Calculated properties

Sr-Co-Pd-Ga compound SrCoPdGa [Pmm2, No. 25], (1,1) superlattice | MACE-MPA-0 (machine-learned potential) | elastic Debye temperature: 214.3 K
K<sub>6</sub>OS<sub>2</sub> [P-3m1, No. 164] | r2SCAN meta-GGA | volume: 26.6 Å³ per atom